According to DFT-r2SCAN, CaLa2HfO6 (space group P21/c) has a computed electronic band gap of 4.98 eV.
According to DFT-HSE06, a (101)-oriented surface of PoGa2Se4 (space group #87) (film 9.7 angstroms in thickness) has a computed electronic band gap of 2.06 eV.
At the DFT-HSE06 level, the (010) surface of Rb4IrO4 (space group C2/m) (9.7 Å film) (remark: doubtful: two programs disagree under PBEsol) shows a computed electronic band gap of 1.52 eV.
At the DFT-HSE06 level, IrNiRhAl4 (space group #38) shows a computed electronic band gap of 0.00 eV.
According to DFT-HSE06, a (010)-oriented surface of CaNiAl (space group #57) (film 15.0 angstroms in thickness) has a computed electronic band gap of 0.00 eV.
At the DFT-HSE06 level, a (11-20)-oriented surface of ZnInAsTe (space group #160) (film 8.6 angstroms in thickness) shows a computed electronic band gap of 1.76 eV.
At the DFT-PBEsol level, a (110)-oriented surface of RbHgBr3 (space group #12) (film 8.3 angstroms in thickness) shows a computed electronic band gap of 2.56 eV.
According to TPSSh, BaSrLa2Cu2S6 (space group #38) has a computed electronic band gap of 2.05 eV.
According to DFT-HSE06, a (001)-oriented surface of BaNi3Ga2 (space group #2) (film 13.9 angstroms in thickness) has a computed electronic band gap of 0.00 eV.
According to DFT-HSE06, Ru2Cu7PtAl4 (space group #38) has a computed electronic band gap of 0.00 eV.
At the HSE12 level, a (010)-oriented surface of HfPd6Zn5 (space group #65) (film 18.1 angstroms in thickness) shows a computed electronic band gap of 0.00 eV.
According to GW (G0W0 from r2SCAN), Mg2SnGe2O8 (space group C2/m) has a computed electronic band gap of 5.37 eV.